Simulation summary

MACE-MPA-0+D3(BJ) (machine-learned potential) run on triclinic Au2AlAsS4 (P1) finished: formation enthalpy = -0.30 eV atom⁻¹
r2SCAN+SOC run on tetragonal AlLaPt (P4/nmm) finished: formation enthalpy = -1.09 eV atom⁻¹
SevenNet-l3i5 (machine-learned potential) run on rhombohedral Y2OSeF2 (R-3m) finished: formation enthalpy = -3.36 eV atom⁻¹
HSE06 run on trigonal CoPd2Si6 (P-3m1) (remark: doubtful: it includes the strain energy of another functional's geometry) finished: formation enthalpy = -0.28 eV atom⁻¹
PBEsol run on rhombohedral La2InFeO6 (R-3) (remark: not the ground state) finished: formation enthalpy = -2.45 eV atom⁻¹
r2SCAN run on orthorhombic Mg3Y6CuNi2 (Cmmm) finished: formation enthalpy = -0.22 eV atom⁻¹
TM run on NaAlHfO4 (I-4) finished: formation enthalpy = -2.85 eV atom⁻¹
HSE06 run on hexagonal Pd3Zn (P-6m2) finished: formation enthalpy = -0.35 eV atom⁻¹
SevenNet-l3i5+D3(BJ) (machine-learned potential) run on trigonal TiAs2O6F2 (P-3) finished: formation enthalpy = -1.87 eV atom⁻¹
r2SCAN run on RbTlS (R3m) finished: formation enthalpy = -0.85 eV atom⁻¹
RPA@r2SCAN run on monoclinic BaGaH5 (P2_1) (remark: doubtful: it includes the strain energy of another functional's geometry) finished: formation enthalpy = -0.31 eV atom⁻¹
PBEsol run on monoclinic YAs2P (Pm) finished: formation enthalpy = -0.78 eV atom⁻¹
optB88-vdW run on C40 TiSi2 (P6_222) finished: formation enthalpy = -0.39 eV atom⁻¹ [experiment: TiSi2 (orthorhombic, Fddd): formation enthalpy = -42.9 kcal/mol]
PBEsol+D3(BJ) run on Cd3Hg2Te5 (R3m) finished: formation enthalpy = -0.19 eV atom⁻¹
HSE06 run on trigonal Pt3Ag2 (P-3m1) finished: formation enthalpy = -0.04 eV atom⁻¹
vdW-DF-cx run on orthorhombic Ca2Pd2Cd (Immm) (remark: doubtful: it includes the strain energy of another functional's geometry) finished: formation enthalpy = -0.63 eV atom⁻¹